First-principles data

According to r²SCAN, the (001) surface of NiHf₃Ge₃ [C2/m] (spin-restricted) has a surface energy of 1.5 J/m2.
According to r²SCAN, the (0001) surface of Cu₃YS₃ [R3̄] has a surface energy of 0.4 J/m2.
At the r2SCAN+U level, the (100) surface of Mo₂P₃O₁₁ [C2] shows a surface energy of 0.4 J/m2.
According to r²SCAN, the (101̄1) surface of Ni₇Mo₆ [R3̄m] has a surface energy of 2.8 J/m2.
According to r2SCAN+rVV10, the (102̄) surface of HfSe₂S [P2₁/m] has a surface energy of 0.3 J/m2.
According to r²SCAN, the (170) surface of Zn₃Y₂ [Cmcm] has a surface energy of 1.1 J/m2.
According to r2SCAN+rVV10, the (211) surface of β-pyrochlore Os₂CsO₆ has a surface energy of 1.1 J/m2.
At the r²SCAN level, the (201) surface of GaNiLu [Pnma] (spin-restricted) shows a surface energy of 1.6 J/m2.
According to r2SCAN+rVV10, the (100) surface of YbNiSb [F-43m] has a surface energy of 1.3 J/m2.
In the lab, Ta (Im-3m) shows a mean surface energy of 2.5 J/m² (at the melting point). At the GGA-PBEsol level, the (210) surface of beta-Ta [P4₂/mnm] shows a surface energy of 2.9 J/m2.
At the r2SCAN+rVV10 level, the (-111) surface of Ga2SeS5 [P1] shows a surface energy of 0.2 J/m2.
According to r2SCAN+rVV10, the (210) surface of Ge₃Se₄ [P2₁2₁2₁] has a surface energy of 0.2 J/m2.
According to r2SCAN+rVV10, the (311) surface of MgCu2-type Al₂Sc has a surface energy of 1.6 J/m2.
According to r2SCAN+rVV10, the (100) surface of Sn₂ZnMgAs₄ [I4̄] has a surface energy of 0.9 J/m2.
At the r²SCAN level, the (11̄2) surface of Bi₃Sr₅O₁₂ [P1̄] shows a surface energy of 0.9 J/m2.
According to r²SCAN, the (310) surface of filled skutterudite Ru₄BaSb₁₂ has a surface energy of 1.0 J/m2.
At the r2SCAN+rVV10 level, the (101̄1) surface of AuScGe [P6₃mc] shows a surface energy of 1.6 J/m2.
According to r2SCAN+rVV10, the (102) surface of GaCd₂AgSe₄ [I4̄2m] has a surface energy of 0.5 J/m2.
According to r²SCAN, the (011) surface of Sc₂CaSe₄ [P2/m] has a surface energy of 0.6 J/m2.
At the r²SCAN level, the (101̄1) surface of Ir₂Ge₃ [P6₃/mmc] shows a surface energy of 1.3 J/m2.
According to r²SCAN, the (11̄2) surface of triclinic Mo₂Ag₂O₇ has a surface energy of 0.4 J/m2.
At the r²SCAN level, the (10-11) surface of Zr7Co3 [P63mc] (no spin) shows a surface energy of 1.9 J/m2.
At the r2SCAN+rVV10 level, the (310) surface of CdHg₂S₃ [Cmc2₁] (remark: perhaps lowered by a distortion) shows a surface energy of 0.4 J/m2.
According to r²SCAN, the (001) surface of NiCo [Pmma] has a surface energy of 2.4 J/m2.
According to r²SCAN, the (111) surface of HfTiW4 [F-43m] has a surface energy of 3.3 J/m2.
According to r²SCAN, the (001) surface of Pb₂Y₄C [I4/mmm] has a surface energy of 0.6 J/m2.
According to r²SCAN, the (001) surface of TiHf₄N₄ [I4/m] has a surface energy of 1.6 J/m2.
At the GGA-PBEsol level, the (112̄1) surface of Pd₇B₃ [P6₃mc] shows a surface energy of 1.8 J/m2.
At the r²SCAN level, the (10-10) surface of 6H-BaRuO3 [P63/mmc] shows a surface energy of 1.1 J/m2.
According to r²SCAN, the (301) surface of CdHo₂Ge₂ [P4/mbm] has a surface energy of 1.2 J/m2.
According to r²SCAN, the (210) surface of LiPd2Al [Fm-3m] has a surface energy of 1.5 J/m2.
At the r²SCAN level, the (011) surface of Mn4Fe3In2 [P-1] shows a surface energy of 1.4 J/m2.